Calculated properties

C11H9F3N4O2 [#2] by r²SCAN + spin-orbit coupling => energy separation of the spin-split valence bands 0.00 meV, α (VB spin splitting) 0.00 eV Å, spin splitting of the conduction band 0.00 meV, CB spin-splitting coefficient α 0.00 eV Å
YOsH5 [Cmcm] by HSE06 => calculated VBM–CBM gap 2.54 eV
C6H6N2OS2 [#4] by r²SCAN+rVV10 => formation energy -0.07 eV per atom
cesium barium plutonium chloride CsBaPuCl6 [#163] by r²SCAN+rVV10 => net magnetization 0.17 T
scandium molybdenum boride ScMoB4 [#71] by r2SCAN => average partial charge on scandium by Bader partitioning 1.57 e, average partial charge on molybdenum by Bader partitioning 0.97 e, average partial charge on boron by Bader partitioning -0.64 e
BaCu2Sn intermetallic [#166] by r2SCAN => magnitude of CQ(Cu) 33.1 MHz, maximum copper nuclear quadrupole resonance (NQR) frequency 16.6 MHz, Vzz at the Sn nucleus 0.50 ×10²¹ V/m², Sn-site field-gradient asymmetry parameter 0.00
PuH2CP2O6 [#12] by r²SCAN+U => formation energy relative to the convex hull 86 meV/atom, crystallographic density Dx 4.93 g/cm3
La2BC2 [#12] by r2SCAN => normalized first moment of the occupied C 2p projected density of states about EF -3.05 eV